amorphous silicon-hydrogen (69 at.% Si and 31 at.% H, mass density 1.891 g cm⁻³) / r2SCAN+rVV10 (remark: a learned potential made the glass) / pressure (p) 0.2 GPa